Relaxed structures from a DFT study of N on O's site near the interface of Al2O3 on Al0.25Ga0.75N(0001)

They can include metastable forms and reference structures, such as a clean host or a free molecule. Learned potentials proposed many of the starting structures, and made any amorphous part.

A periodic cell (Al71Ga56H4N76O78, charge +1), relaxed in HSE06:
285
Lattice="11.4785 0 0 -0.4415 11.47 0 -0.3357 -0.4538 23.5157" pbc="T T T"
N 3.522 0.891 0.02
N 5.598 3.191 0.048
N 0.823 10.078 0.042
N 2.551 4.009 0.113
N 10.966 4.793 0.122
N 7.861 5.504 0.072
N 0.375 1.682 0.192
N 8.742 2.393 0.155
N 4.746 6.326 0.15
N 3.997 9.321 0.214
N 6.55 0.165 0.32
N 1.756 7.081 0.278
N 10.053 7.842 0.33
N 6.956 8.606 0.326
N 9.11 10.902 0.28
Al 5.193 1.472 0.741
Ga 2.202 2.184 0.719
Ga 7.372 3.717 0.693
Ga 4.339 4.487 0.748
Ga 2.593 10.619 0.737
Ga 10.493 3.002 0.756
Ga 1.238 5.255 0.807
Ga 9.591 5.995 0.823
Ga 6.549 6.734 0.83
Al 3.508 7.58 0.833
Ga 10.966 11.337 0.775
Al 8.301 0.714 0.876
Ga 0.377 8.348 0.852
Al 5.668 9.859 0.907
Ga 8.728 9.107 0.958
N 5.182 1.401 2.678
N 2.162 2.172 2.694
N 10.522 2.97 2.707
N 7.409 3.73 2.69
N 4.324 4.505 2.712
N 3.409 7.565 2.723
N 2.561 10.666 2.702
N 10.951 11.37 2.726
N 8.252 0.679 2.756
N 1.246 5.305 2.758
N 9.619 6.016 2.772
N 6.528 6.795 2.763
N 0.401 8.308 2.791
N 5.66 9.901 2.775
N 8.743 9.095 2.854
Al 3.449 0.931 3.33
Ga 0.372 1.696 3.347
Ga 5.644 3.205 3.318
Ga 2.558 3.979 3.339
Al 6.512 0.194 3.353
Ga 8.742 2.475 3.356
Ga 10.957 4.746 3.386
Ga 7.844 5.5 3.376
Ga 4.752 6.288 3.367
Al 1.69 7.047 3.373
Ga 10.085 7.802 3.404
Ga 6.96 8.584 3.42
Ga 3.867 9.369 3.358
Ga 0.814 10.121 3.388
Ga 9.177 10.9 3.411
N 6.525 0.184 5.249
N 3.405 0.897 5.248
N 0.311 1.722 5.308
N 8.782 2.478 5.317
N 5.644 3.22 5.277
N 2.544 3.979 5.292
N 10.926 4.709 5.344
N 7.815 5.547 5.324
N 4.793 6.319 5.319
N 1.664 7.04 5.273
N 10.038 7.838 5.348
N 3.837 9.39 5.305
N 0.823 10.132 5.337
N 6.989 8.566 5.368
N 9.175 10.845 5.357
Ga 8.287 0.685 5.937
Ga 5.174 1.433 5.898
Ga 2.095 2.194 5.938
Al 10.504 2.96 5.948
Ga 7.414 3.736 5.922
Ga 4.317 4.507 5.891
Ga 1.221 5.256 5.947
Ga 9.607 6.028 5.937
Al 6.532 6.809 5.918
Ga 3.424 7.586 5.919
Ga 0.348 8.334 5.943
Al 8.738 9.09 5.94
Ga 5.63 9.874 5.919
Al 2.547 10.636 5.925
Ga -0.087 -0.077 5.97
N 4.262 4.496 7.832
N 6.531 6.811 7.806
N 8.751 9.105 7.837
N 2.556 10.612 7.827
N -0.065 -0.048 7.929
N 8.279 0.708 7.896
N 5.154 1.446 7.85
N 2.05 2.229 7.917
N 10.492 2.911 7.863
N 7.432 3.707 7.875
N 1.239 5.23 7.924
N 9.613 6.02 7.881
N 3.419 7.626 7.871
N 0.336 8.325 7.893
N 5.578 9.88 7.868
Ga 5.621 3.234 8.434
Ga 4.749 6.302 8.4
Ga 6.96 8.626 8.438
Ga 6.493 0.196 8.508
Ga 3.389 0.927 8.506
Al 0.323 1.694 8.543
Al 8.742 2.455 8.462
Al 2.559 3.973 8.47
Ga 10.898 4.724 8.516
Ga 7.837 5.527 8.478
Ga 1.661 7.056 8.503
Ga 10.049 7.802 8.524
Al 3.846 9.383 8.467
Ga 0.801 10.101 8.546
Ga 9.187 10.889 8.514
N 8.761 2.478 10.344
N 4.751 6.282 10.319
N 5.593 3.266 10.37
N 2.629 3.984 10.38
N 7.799 5.544 10.439
N 6.937 8.707 10.373
N 3.835 9.414 10.367
N 6.447 0.208 10.479
N 3.355 0.899 10.478
N 0.288 1.687 10.495
N 10.855 4.71 10.499
N 1.657 7.033 10.475
N 10.043 7.772 10.484
N 0.835 10.053 10.518
N 9.198 10.888 10.469
Ga 7.388 3.718 10.921
Ga 1.219 5.205 10.893
Ga 6.481 6.877 10.933
Ga 3.459 7.589 10.94
Ga 5.107 1.518 11.034
Al 10.441 2.936 11.042
Al 4.365 4.558 10.95
Ga 8.736 9.117 11.038
Al 5.581 9.902 10.978
Ga 8.267 0.701 11.06
Ga 2.068 2.235 11.056
Al 2.54 10.612 11.11
Ga -0.076 -0.174 11.195
Ga 9.516 6.026 11.204
Ga 0.323 8.267 11.166
H 8.318 0.769 12.603
O 4.691 4.722 12.707
O 1.174 5.001 12.734
O 3.762 7.407 12.749
O 6.546 7.395 12.696
O 5.303 9.857 12.719
O 7.32 3.367 12.757
O 4.723 2.014 12.869
O 10.387 2.968 12.868
O 9.05 8.962 12.89
O 2.579 10.825 12.911
O 1.849 2.427 12.985
O -0.277 10.74 13.01
O 8.967 6.174 13.077
O 0.201 7.889 13.085
Al 8.069 7.669 13.549
Al 5.676 3.388 13.615
Al 5.193 8.211 13.63
Al 8.741 2.811 13.745
Al 0.486 3.563 13.657
Al 3.883 5.939 13.767
Al 0.787 6.372 13.792
Al 4.159 10.712 13.808
Al 3.301 2.195 13.983
Al 10.56 9.214 14.003
Al 1.557 -0.255 14.175
O -0.41 5.311 14.573
O 8.665 1.251 14.66
O 2.34 6.182 14.702
O 5.522 0.35 14.829
O 4.09 3.607 14.831
O 5.096 6.675 14.754
O 4.182 9.255 14.81
Al 9.27 5.704 14.857
O 7.047 8.442 14.872
O 3.062 0.749 15.019
O 8.984 3.924 15.045
O 0.386 0.81 15.074
O 6.632 2.881 15.089
O 0.768 9.738 15.139
O 9.704 7.575 15.223
O 9.449 10.14 15.234
Al 10.124 0.407 15.321
Al 7.021 1.043 15.445
O 0.836 3.341 15.398
O 7.498 5.812 15.576
Al 6.352 7.109 15.968
Al 7.995 9.437 16.021
Al 7.466 4.093 16.185
Al 4.492 0.765 16.35
Al -0.158 4.648 16.282
Al 2.266 6.423 16.455
Al 3.933 9.032 16.494
O 7.264 10.961 16.468
Al 0.547 1.902 16.574
Al 4.291 3.907 16.581
O 2.393 8.164 16.747
O 10.306 1.263 16.831
O 9.751 5.544 16.821
O 0.559 6.263 16.781
Al 1.036 9.328 16.808
Al 10.395 7.204 16.905
O 6.138 1.315 17.038
O 4.96 7.704 16.998
O 3.819 2.298 17.138
O 5.879 4.448 17.227
O 3.159 5.147 17.294
O 7.435 8.108 17.291
O -0.557 8.849 17.343
O 3.943 10.646 17.267
O -0.175 3.396 17.567
O 8.447 3.662 17.679
Al 7.155 0.299 17.962
O 1.514 1.314 18.006
Al 9.591 2.372 17.983
O 1.65 9.869 18.434
Al 9.082 5.221 18.542
O 8.48 1.11 18.682
Al 5.114 7.537 18.729
N 6.912 7.95 18.708
Al 3.328 2.256 18.838
O 9.895 7.094 18.754
Al 10.342 9.221 19
Al 5.917 4.549 19.053
O 5.922 10.71 19.12
Al 1.565 -0.044 19.165
O 2.132 3.585 19.244
O 3.831 8.703 19.247
O 8.748 10.052 19.157
Al 4.11 10.562 19.201
Al 2.944 5.221 19.252
O 4.67 5.925 19.317
O 1.694 6.561 19.299
O -0.578 10.931 19.257
Al 0.292 3.344 19.35
O 3.444 0.55 19.475
O 10.555 2.059 19.503
O 4.817 3.203 19.538
O 10.656 4.828 19.511
Al 2.007 8.369 19.51
Al 9.859 0.377 19.56
O 7.565 5.087 19.594
Al 7.166 9.514 19.555
Al -0.138 6.554 19.74
O 0.18 8.428 19.989
O 1.644 -0.345 21.053
O 6.718 1.985 21.237
O 0.566 3.527 21.227
O 3.062 5.077 21.169
O 4.022 10.543 21.176
O 9.252 0.48 21.277
O 2.137 8.561 21.325
O 7.241 9.494 21.341
O 3.434 2.218 21.436
Al 5.245 2.853 21.438
O 5.818 4.667 21.417
O 8.945 3.745 21.492
Al 7.607 5.02 21.513
O 10.81 6.274 21.467
O 5.039 7.604 21.473
Al 3.232 0.385 21.564
O 8.002 6.853 21.582
O 10.016 9.166 21.586
Al 0.535 9.502 21.616
Al 2.265 3.573 21.744
Al 10.599 4.441 21.723
Al 8.336 2.012 21.774
Al 4.529 5.84 21.783
Al 3.763 8.929 21.857
Al 9.636 7.453 22.024
Al 6.704 7.975 22.037
Al 8.716 10.336 21.966
H 0.035 1.218 22.688
H 6.211 -0.297 22.81
H 1.395 6.648 22.776

A periodic cell (Al71Ga56H4N76O78, net moment 1 μB), relaxed in HSE06:
285
Lattice="11.4785 0 0 -0.4415 11.47 0 -0.3357 -0.4538 23.5157" pbc="T T T"
N 3.492 0.888 0.018
N 5.576 3.18 0.046
N 2.529 4.001 0.123
N 10.952 4.796 0.12
N 7.841 5.492 0.078
N 0.807 10.094 0.072
N 0.359 1.684 0.209
N 8.726 2.399 0.163
N 4.713 6.294 0.202
N 6.931 8.588 0.209
N 6.537 0.164 0.328
N 1.739 7.084 0.288
N 10.053 7.845 0.344
N 3.949 9.334 0.262
N 9.121 10.924 0.343
Al 5.174 1.459 0.73
Ga 2.185 2.181 0.728
Ga 7.348 3.717 0.693
Ga 10.478 3.007 0.758
Ga 4.32 4.468 0.766
Ga 1.223 5.257 0.809
Ga 9.571 6 0.813
Ga 6.538 6.758 0.79
Ga 2.569 10.628 0.766
Ga 10.962 11.342 0.817
Al 8.285 0.719 0.891
Al 3.491 7.576 0.85
Ga 0.365 8.356 0.865
Ga 8.677 9.095 0.912
Al 5.669 9.836 0.868
N 5.169 1.395 2.676
N 2.152 2.171 2.704
N 10.514 2.971 2.711
N 7.395 3.726 2.693
N 4.313 4.492 2.727
N 6.52 6.798 2.744
N 3.398 7.561 2.738
N 2.551 10.671 2.727
N 8.241 0.683 2.768
N 1.238 5.304 2.762
N 9.61 6.013 2.769
N 0.395 8.309 2.804
N 8.726 9.091 2.826
N 5.659 9.891 2.754
N 10.949 11.372 2.759
Al 6.5 0.184 3.341
Al 3.441 0.933 3.339
Ga 5.635 3.195 3.32
Ga 2.548 3.977 3.345
Ga 3.867 9.367 3.35
Ga 0.365 1.7 3.358
Ga 8.733 2.477 3.356
Ga 10.948 4.748 3.383
Ga 7.83 5.502 3.36
Ga 4.751 6.284 3.355
Al 1.683 7.045 3.379
Ga 10.069 7.806 3.387
Ga 6.952 8.578 3.408
Ga 0.81 10.118 3.404
Ga 9.164 10.891 3.398
N 6.52 0.18 5.242
N 3.403 0.898 5.257
N 0.312 1.723 5.316
N 8.782 2.477 5.316
N 5.643 3.215 5.28
N 2.543 3.977 5.298
N 10.927 4.707 5.343
N 7.811 5.544 5.314
N 4.793 6.315 5.313
N 1.665 7.035 5.277
N 10.036 7.838 5.337
N 3.839 9.388 5.301
N 0.825 10.128 5.348
N 9.173 10.84 5.35
N 6.988 8.562 5.359
Ga 8.285 0.681 5.925
Ga 5.175 1.43 5.899
Ga 2.096 2.193 5.945
Al 10.503 2.958 5.947
Ga 7.414 3.733 5.916
Ga 4.319 4.506 5.89
Ga 1.222 5.253 5.949
Ga 9.604 6.026 5.922
Al 6.53 6.806 5.909
Ga 3.429 7.583 5.915
Ga 0.348 8.328 5.937
Al 8.735 9.086 5.931
Ga 5.632 9.869 5.912
Al 2.551 10.633 5.925
Ga 11.389 -0.079 5.964
N 4.27 4.496 7.831
N 6.534 6.807 7.797
N 8.754 9.1 7.827
N 2.567 10.609 7.825
N -0.057 -0.049 7.921
N 8.285 0.707 7.884
N 5.16 1.446 7.851
N 2.058 2.229 7.923
N 10.499 2.906 7.858
N 7.437 3.701 7.869
N 1.251 5.227 7.926
N 9.619 6.013 7.863
N 3.433 7.623 7.868
N 0.349 8.317 7.886
N 5.586 9.878 7.86
Ga 5.627 3.236 8.436
Ga 4.759 6.299 8.409
Ga 6.962 8.62 8.433
Ga 6.501 0.194 8.498
Ga 3.396 0.923 8.508
Al 0.33 1.691 8.542
Al 8.749 2.45 8.458
Al 2.572 3.971 8.477
Ga 10.907 4.719 8.503
Ga 7.842 5.523 8.464
Ga 1.679 7.054 8.504
Ga 10.058 7.794 8.503
Al 3.857 9.38 8.465
Ga 0.81 10.096 8.535
Ga 9.195 10.887 8.498
N 8.776 2.473 10.341
N 4.769 6.279 10.329
N 5.603 3.271 10.372
N 2.651 3.982 10.388
N 7.811 5.537 10.413
N 6.94 8.701 10.367
N 3.853 9.417 10.361
N 9.215 10.886 10.445
N 6.461 0.208 10.46
N 3.367 0.894 10.477
N 0.303 1.684 10.494
N 10.874 4.7 10.473
N 1.692 7.029 10.478
N 10.061 7.761 10.45
N 0.85 10.045 10.501
Ga 7.404 3.717 10.914
Ga 1.232 5.201 10.887
Ga 5.123 1.515 11.023
Al 10.456 2.934 11.04
Al 4.382 4.562 10.978
Ga 6.505 6.868 10.95
Ga 3.495 7.599 10.96
Ga 8.748 9.109 10.996
Al 5.595 9.909 10.979
Ga 8.282 0.69 11.052
Ga 2.084 2.232 11.063
Ga 0.339 8.257 11.142
Al 2.553 10.603 11.107
Ga -0.059 -0.182 11.181
Ga 9.537 6.011 11.167
H 8.319 0.72 12.592
O 7.333 3.368 12.747
O 4.729 4.755 12.744
O 1.148 4.989 12.717
O 6.609 7.353 12.713
O 5.335 9.906 12.719
O 4.739 2.018 12.843
O 3.878 7.479 12.76
O 9.076 8.962 12.818
O 10.401 2.976 12.866
O 2.591 10.792 12.904
O 1.876 2.429 12.987
O 9.005 6.113 13.002
O 0.234 7.876 13.045
O -0.24 10.729 12.987
Al 5.689 3.382 13.623
Al 8.165 7.65 13.55
Al 8.752 2.847 13.748
Al 0.507 3.559 13.664
Al 5.325 8.289 13.679
Al 3.988 6.038 13.781
Al 0.828 6.371 13.78
Al 4.169 10.732 13.822
Al 10.578 9.198 13.942
Al 3.325 2.158 13.979
Al 1.139 11.155 14.189
O 8.69 1.275 14.62
O -0.372 5.357 14.595
O 2.407 6.172 14.637
O 6.97 8.56 14.745
O 5.545 0.395 14.812
O 4.154 3.521 14.843
Al 9.327 5.703 14.791
O 4.241 9.301 14.848
O 5.113 6.769 14.882
O 3.099 0.689 14.994
O 9.589 7.599 14.988
O 0.439 0.799 15.064
O 6.696 2.908 15.078
O 9.026 3.951 15.051
O 0.741 9.65 15.123
O 9.476 10.193 15.114
Al 10.167 0.445 15.259
Al 7.046 1.08 15.429
O 0.836 3.352 15.398
O 7.521 5.843 15.526
Al 8.007 9.536 15.838
Al 6.508 7.23 15.982
Al 7.5 4.133 16.182
Al 4.515 0.752 16.349
Al -0.125 4.74 16.325
Al 2.347 6.346 16.407
O 7.271 11.005 16.407
Al 4.015 9.03 16.534
Al 0.548 1.929 16.555
Al 4.348 3.857 16.584
O 2.503 8.1 16.717
O 10.309 1.287 16.777
O 9.742 5.689 16.821
Al 0.978 9.106 16.772
O 0.734 6.142 16.862
Al 9.638 7.469 16.908
O 6.154 1.334 17.026
O 7.977 8.165 16.977
O 3.819 2.262 17.138
O 5.927 4.411 17.233
O 5.283 7.923 17.171
O 3.255 5.108 17.271
O 10.795 8.777 17.305
O 3.953 10.655 17.289
O -0.208 3.413 17.554
O 8.488 3.7 17.669
Al 7.162 0.288 17.927
O 1.504 1.325 17.994
Al 9.61 2.383 17.953
O 1.56 9.801 18.36
O 8.489 1.099 18.648
Al 9.078 5.241 18.558
Al 3.271 2.231 18.817
O 9.718 7.112 18.865
Al 5.026 7.538 18.874
Al 10.272 9.212 18.981
Al 1.517 -0.085 19.097
Al 5.881 4.537 19.058
O 5.889 10.739 19.105
O 2.103 3.585 19.215
Al 2.901 5.215 19.24
O 3.737 8.72 19.244
Al 4.075 10.564 19.206
O -0.637 10.925 19.181
Al 0.272 3.361 19.337
O 4.611 5.888 19.286
O 8.679 10.024 19.25
O 1.672 6.564 19.353
O 3.388 0.52 19.466
O 10.55 2.064 19.482
O 4.794 3.174 19.538
O 10.638 4.843 19.502
Al 1.936 8.367 19.527
Al 9.843 0.393 19.573
O 7.523 5.125 19.575
Al -0.192 6.574 19.695
N 6.479 7.96 19.843
Al 7.094 9.65 19.768
O 0.11 8.43 19.959
O 1.577 -0.345 21.02
O 6.716 2.01 21.236
O 0.543 3.526 21.219
O 3.035 5.041 21.177
O 3.97 10.527 21.184
O 9.291 0.531 21.301
O 2.045 8.589 21.345
O 3.399 2.2 21.429
Al 5.222 2.854 21.423
O 5.787 4.685 21.418
Al 3.175 0.374 21.548
O 8.932 3.767 21.482
Al 7.588 5.043 21.519
O 10.831 6.285 21.464
O 7.216 9.701 21.543
O 8.053 6.825 21.639
O 4.819 7.577 21.617
O 10.023 9.198 21.641
Al 0.473 9.522 21.635
Al 10.591 4.465 21.717
Al 8.331 2.04 21.784
Al 2.236 3.555 21.754
Al 4.463 5.822 21.843
Al 6.655 7.977 21.794
Al 3.664 8.928 21.911
Al 9.652 7.457 22.035
Al 8.748 10.399 22.039
H 0.015 1.207 22.706
H 6.239 -0.314 22.821
H 1.369 6.654 22.785

A periodic cell (Al71Ga56H4N76O78, charge -1), relaxed in HSE06:
285
Lattice="11.4785 0 0 -0.4415 11.47 0 -0.3357 -0.4538 23.5157" pbc="T T T"
N 3.489 0.883 0.025
N 5.574 3.167 0.062
N 2.529 3.991 0.131
N 10.953 4.793 0.121
N 7.837 5.473 0.098
N 0.806 10.092 0.078
N 0.357 1.68 0.215
N 8.725 2.391 0.175
N 4.707 6.271 0.227
N 6.92 8.579 0.176
N 6.536 0.156 0.329
N 1.738 7.079 0.292
N 10.054 7.842 0.349
N 3.938 9.33 0.267
N 9.124 10.92 0.34
Al 5.175 1.447 0.729
Ga 2.184 2.173 0.728
Ga 7.344 3.706 0.698
Ga 10.476 3.006 0.755
Ga 4.321 4.454 0.776
Ga 1.222 5.252 0.806
Ga 9.566 5.997 0.805
Ga 6.539 6.762 0.769
Al 3.493 7.569 0.847
Al 5.67 9.82 0.847
Ga 2.568 10.622 0.764
Ga 10.956 11.334 0.814
Al 8.285 0.707 0.885
Ga 0.362 8.353 0.861
Ga 8.656 9.086 0.884
N 5.167 1.385 2.681
N 2.15 2.164 2.709
N 10.514 2.966 2.714
N 7.393 3.715 2.705
N 4.311 4.481 2.741
N 6.519 6.792 2.741
N 3.396 7.554 2.741
N 5.658 9.883 2.747
N 2.549 10.665 2.732
N 8.239 0.675 2.768
N 1.237 5.298 2.765
N 9.609 6.007 2.769
N 0.394 8.304 2.806
N 8.722 9.084 2.814
N 10.947 11.367 2.762
Al 6.499 0.173 3.334
Al 3.44 0.926 3.339
Ga 5.634 3.184 3.322
Ga 2.545 3.97 3.346
Ga 4.752 6.277 3.347
Ga 3.868 9.361 3.341
Ga 0.362 1.693 3.355
Ga 8.733 2.468 3.354
Ga 10.946 4.743 3.379
Ga 7.827 5.497 3.352
Al 1.681 7.04 3.376
Ga 10.064 7.802 3.374
Ga 6.951 8.571 3.397
Ga 0.808 10.112 3.4
Ga 9.161 10.88 3.388
N 6.519 0.172 5.24
N 3.402 0.892 5.259
N 0.311 1.717 5.317
N 8.782 2.47 5.318
N 5.642 3.207 5.285
N 2.541 3.97 5.302
N 10.925 4.701 5.344
N 7.809 5.538 5.313
N 4.793 6.309 5.312
N 1.664 7.029 5.278
N 10.033 7.833 5.332
N 3.838 9.382 5.299
N 0.824 10.123 5.348
N 9.171 10.833 5.347
N 6.987 8.557 5.355
Ga 8.284 0.673 5.92
Ga 5.175 1.422 5.898
Ga 2.095 2.187 5.944
Al 10.503 2.953 5.946
Ga 7.414 3.728 5.913
Ga 4.318 4.501 5.887
Ga 1.221 5.248 5.948
Ga 9.602 6.021 5.916
Al 6.529 6.801 5.904
Ga 3.429 7.577 5.91
Ga 0.345 8.322 5.932
Al 8.733 9.079 5.926
Ga 5.631 9.862 5.907
Al 2.55 10.626 5.922
Ga 11.387 -0.086 5.96
N 4.269 4.491 7.83
N 6.533 6.803 7.795
N 8.753 9.094 7.824
N 2.567 10.604 7.824
N -0.058 -0.054 7.919
N 8.284 0.701 7.882
N 5.159 1.44 7.852
N 2.058 2.223 7.923
N 10.499 2.901 7.858
N 7.437 3.696 7.869
N 1.251 5.222 7.926
N 9.618 6.008 7.861
N 3.433 7.619 7.866
N 0.347 8.311 7.883
N 5.585 9.873 7.857
Ga 5.626 3.231 8.434
Ga 4.758 6.294 8.409
Ga 6.96 8.615 8.434
Ga 6.5 0.187 8.499
Ga 3.395 0.917 8.509
Al 0.33 1.685 8.542
Al 8.748 2.445 8.456
Al 2.572 3.966 8.476
Ga 10.906 4.715 8.502
Ga 7.841 5.52 8.464
Ga 1.679 7.05 8.501
Ga 10.057 7.789 8.501
Al 3.857 9.375 8.463
Ga 0.809 10.09 8.532
Ga 9.194 10.881 8.496
N 8.776 2.468 10.339
N 4.77 6.275 10.329
N 5.602 3.266 10.37
N 2.652 3.977 10.386
N 7.81 5.534 10.413
N 10.061 7.756 10.447
N 6.937 8.699 10.367
N 3.854 9.413 10.359
N 9.215 10.88 10.442
N 6.46 0.204 10.46
N 3.365 0.889 10.478
N 0.303 1.679 10.493
N 10.874 4.697 10.473
N 1.694 7.027 10.473
N 0.85 10.04 10.496
Ga 7.403 3.713 10.912
Ga 1.235 5.199 10.884
Ga 5.122 1.51 11.026
Al 10.457 2.93 11.041
Al 4.383 4.558 10.981
Ga 6.503 6.867 10.957
Ga 3.496 7.596 10.963
Ga 8.746 9.104 10.999
Al 5.591 9.907 10.99
Ga 8.282 0.685 11.053
Ga 2.083 2.228 11.069
Ga 0.339 8.252 11.142
Al 2.553 10.597 11.108
Ga -0.06 -0.189 11.182
Ga 9.536 6.009 11.173
H 8.32 0.706 12.591
O 7.33 3.357 12.741
O 4.736 4.754 12.745
O 1.164 4.991 12.71
O 6.607 7.36 12.714
O 5.322 9.916 12.727
O 4.735 2.015 12.841
O 3.884 7.484 12.76
O 9.075 8.954 12.816
O 10.402 2.977 12.862
O 2.584 10.778 12.9
O 1.876 2.431 12.987
O 9.002 6.11 13.002
O 0.241 7.867 13.037
O -0.242 10.722 12.983
Al 5.689 3.375 13.63
Al 8.161 7.647 13.561
Al 8.749 2.849 13.748
Al 0.502 3.576 13.668
Al 5.327 8.301 13.697
Al 4.004 6.044 13.783
Al 0.842 6.369 13.783
Al 4.155 10.743 13.846
Al 3.323 2.153 13.984
Al 10.575 9.182 13.954
Al 1.136 11.141 14.185
O 8.699 1.277 14.613
O -0.361 5.332 14.572
O 2.422 6.169 14.631
O 6.971 8.572 14.743
O 5.561 0.401 14.818
O 4.16 3.512 14.843
Al 9.338 5.706 14.799
O 5.123 6.777 14.884
O 4.241 9.308 14.867
O 3.12 0.664 14.977
O 9.022 3.958 15.038
O 9.615 7.602 14.973
O 0.452 0.791 15.067
O 6.705 2.911 15.077
O 0.73 9.634 15.112
O 9.478 10.2 15.104
Al 10.176 0.45 15.26
Al 7.061 1.083 15.444
O 0.849 3.348 15.395
O 7.525 5.859 15.525
Al 8.012 9.549 15.838
Al 6.512 7.248 16.014
Al 7.503 4.146 16.182
Al -0.112 4.747 16.323
Al 4.54 0.748 16.366
Al 2.367 6.356 16.404
O 7.294 11.021 16.415
Al 0.56 1.935 16.559
Al 4.355 3.857 16.589
Al 4.024 9.029 16.565
O 2.502 8.107 16.706
O 10.317 1.308 16.768
O 9.757 5.686 16.791
O 0.739 6.168 16.818
Al 0.973 9.098 16.767
Al 9.644 7.466 16.918
O 6.173 1.338 17.035
O 7.997 8.172 16.95
O 3.831 2.258 17.136
O 5.932 4.416 17.231
O 5.279 7.924 17.186
O 3.249 5.098 17.261
O 10.785 8.789 17.3
O 3.964 10.662 17.3
O -0.184 3.427 17.555
O 8.508 3.715 17.651
Al 7.179 0.292 17.949
O 1.523 1.328 17.988
Al 9.621 2.397 17.955
O 1.545 9.804 18.343
Al 9.074 5.246 18.573
O 8.499 1.132 18.651
Al 3.285 2.231 18.822
O 9.726 7.075 18.839
Al 5.105 7.584 18.951
Al 10.275 9.255 18.972
Al 1.535 -0.082 19.092
Al 5.877 4.567 19.064
O 5.912 10.753 19.115
O 2.115 3.587 19.219
Al 2.911 5.228 19.248
O 3.715 8.727 19.237
O 8.689 10.069 19.247
Al 4.112 10.551 19.232
O -0.623 10.953 19.178
Al 0.285 3.365 19.342
O 4.604 5.9 19.283
O 1.661 6.561 19.344
O 3.4 0.515 19.472
O 10.566 2.069 19.476
O 4.802 3.178 19.537
O 10.64 4.833 19.518
Al 1.936 8.37 19.517
Al 9.841 0.4 19.576
O 7.538 5.052 19.596
Al -0.196 6.579 19.697
Al 7.097 9.566 19.737
N 6.559 7.929 19.813
O 0.098 8.434 19.939
O 1.579 -0.346 21.023
O 0.548 3.519 21.227
O 3.025 5.033 21.187
O 3.968 10.519 21.202
O 9.32 0.548 21.314
O 6.717 2.001 21.255
O 2.025 8.586 21.343
O 3.406 2.195 21.435
Al 5.227 2.854 21.414
O 5.779 4.673 21.437
Al 3.18 0.365 21.547
O 8.94 3.754 21.502
Al 7.587 5.033 21.516
O 10.838 6.292 21.467
O 7.236 9.715 21.539
O 10.035 9.196 21.648
Al 0.467 9.52 21.633
Al 10.592 4.466 21.708
O 8.061 6.785 21.681
O 4.756 7.534 21.658
Al 6.629 7.969 21.657
Al 8.336 2.035 21.791
Al 2.239 3.546 21.759
Al 4.451 5.806 21.863
Al 3.655 8.905 21.904
Al 9.639 7.453 22.034
Al 8.747 10.399 22.025
H 0.01 1.202 22.711
H 6.247 -0.33 22.821
H 1.366 6.65 22.789
